Simulation summary

an O vacancy holding one H in amorphous Ga-Sn-Zn oxide (Ga:Sn:Zn = 1:2:4), Fermi level at the conduction band minimum, against ½O2 and ½H2
functional: HISS
remark: a learned potential made the glass; not checked against measurements; some of its traps are shallow in r2SCAN, and may ionise in a larger cell; at some sites another trap is over 1 eV lower
standard deviation of the defect formation energy across sites (q = -1): 0.40 eV

unsupported (1̄11) nanosheet comprising 6 cationic layers of m-ZrO₂ (P21/c), bare, doped with 1 Ba for Zr and 1 O vacancy per 44 Å² cell, dopants in the outermost cation layer
functional: one-shot HSE06 on r2SCAN+rVV10 orbitals and geometries
remark: not checked against measurements
ΔE_sol per Ba, B1 BaO → m-ZrO₂: -1.161 eV per Ba